formula & space group & case & functional & work function [eV] \\
\hline
Sc$_{6}$Ni$_{2}$Rh(111) surface & Immm & non-spin-polarized & r2SCAN & 3.59 \\
CaNi2Ge2 & I4/mmm & (103) surface, no spin & PBEsol & 4.03 \\
V$_{8}$MoCr$_{2}$(102) surface & C2/m & - & r2SCAN & 3.74 \\
CrNb$_{3}$S$_{6}$(0001) surface & P6$_{3}$22 & - & r²SCAN+rVV10 & 4.19 \\